DFT results

r2SCAN run on natrolite (Na2Al2Si3O10·2H2O) finished: bulk modulus B0 = 54 GPa [expt.: bulk modulus = 48.9 GPa (natrolite, single crystal, 298 K, adiabatic)]
r2SCAN+rVV10 run on Cl6 Na2 Rb1 Sb1 in R3, rhombohedral finished: formation enthalpy = -1.74 eV per atom
r2SCAN run on Cr1 Cu1 Rh1 Se4 in Imma, orthorhombic finished: N_3d(EF) of Cu in states/(eV·Cu atom) = 0.35, N_3d(EF) of Cr in states/(eV·Cr atom) = 0.19, N_4d(EF) of Rh in states/(eV·Rh atom) = 0.47, N_4p(EF) of Se in states/(eV·Se atom) = 0.47
r2SCAN run on Ca1 P2 Pd1 Rh1 in I-4m2, tetragonal finished: imaginary dielectric function ε2 (interband only) at 0.5 eV = 32, imaginary dielectric function ε2 (interband only) at 0.75 eV = 21, imaginary dielectric function ε2 (interband only) at 1 eV = 24, imaginary dielectric function ε2 (interband only) at 1.25 eV = 20, imaginary dielectric function ε2 (interband only) at 1.5 eV = 20, imaginary dielectric function ε2 (interband only) at 2 eV = 14